[Boltzmann equation in r²SCAN] chalcopyrite BeSiAs2: fraction of the phonon thermal conductivity carried by interband tunneling at room temperature (r2SCAN BTE) = 0.37 %, highest-to-lowest directional ratio of lattice thermal conductivity κl at room temperature obtained by solving the BTE with r2SCAN force constants = 1.01, lattice contribution to the thermal conductivity along the least conducting axis at room temperature, calculated by solving the BTE with the r²SCAN functional = 122.75 W m⁻¹ K⁻¹, mean relative phonon linewidth at room temperature (r2SCAN) = 0.2 %, directionally averaged lattice thermal conductivity κL at room temperature from the r2SCAN phonon BTE = 123.26 W m⁻¹ K⁻¹
[r²SCAN] CeSiO4 [I41/amd]: calculated band gap = 1.9 eV
[AMSET without the carriers' screening of phonons (r²SCAN's bands fitted to HSE06's, with spin-orbit coupling)] C1 Se1 Y2 [P6_3/mmc], temperature: 600, bands: hse06, carriers: electrons, doping: 19: μe (AMSET, 600 K) = 49 cm²/(V s), AMSET electron mobility along the second-best axis at 600 K = 62 cm²/(V s), relative contribution of polar optical phonons to electron scattering in the pure crystal at 600 K = 98 %, polar optical phonon scattering rate of electrons in the pure crystal at 600 K = 108.3 per ps, μe (n = 10¹⁹ cm⁻³, 600 K, AMSET) = 46 cm²/(V s), n-type electrical conductivity from AMSET at a carrier density of 10¹⁹ cm⁻³ and T = 600 K = 73 S/cm
[HSE] cubic KTaO3: HSE06 BTE lattice thermal conductivity κL in the best-conducting direction at room temperature = 6.39 W m⁻¹ K⁻¹